r2SCAN run on cubic gallium monoarsenide (GaAs) (space group F-43m), Ga_As at the Ga-core Lomer edge dislocation, Burgers vector 1/2⟨110⟩, line along ⟨110⟩, glide plane (001), core structure: 5/7 ring, one defect per 16.0 Å of line (remark: the crystal between the cell's cores is strongly sheared) finished: dNN(Ga), bulk, q = -1 = 2.38 Å, Löwdin partial charge of Ga in the bulk for the -1 charge state = -0.25 e, Hirshfeld magnetic moment of Ga in the bulk in charge state -1 = 0.20 Bohr magnetons